Simulation summary

Al2Ga2Se3S2 in Cm / AM05 (remark: doubtful: it includes the strain energy of another functional's geometry) / enthalpy of formation: -0.60 eV/atom